[HSE06 on r2SCAN geometries] 3C-SiC:V (F-43m, [V] = 3.0×10²¹ cm⁻³, 6.25% of Si sites), ordered neutral dopants, r2SCAN lattice parameters of the pristine host, site symmetry -42m, spin-orbit coupling neglected (remark: not checked against measurements; another form is close in energy, and other methods may prefer it): average energy above E_V of the second-lowest majority-spin V d-derived level in the CB = 4.68 eV, bottom of the second-lowest majority-spin V d level in the conduction band above the valence band edge = 4.45 eV, top of the second-lowest majority-spin V d level in the conduction band above the valence band edge = 5.05 eV, occupancy of the second-lowest spin-majority V d band inside the conduction band = 0.0 %, share on V of the second-lowest majority-spin V d level in the conduction band = 45 %